* Ba3CdTa2O9 (P-3m1), point defect Ta_Cd: r2SCAN with HSE06 band edges (remark: further charges may be stable) zero-phonon transition energy for hole capture by the q = +2 defect 4.39 eV, relaxation energy E_rel (hole capture, initial charge +2) 0.97 eV, average vibrational quantum for hole capture by a center of charge +2 75 meV, Huang–Rhys factor (lower bound) for hole capture in the +2 charge state 13.0, classical NMP hole-capture barrier (initial charge state +2) 3.02 eV, PL band maximum ħω_max for radiative capture of a VBM hole in charge state +2 3.42 eV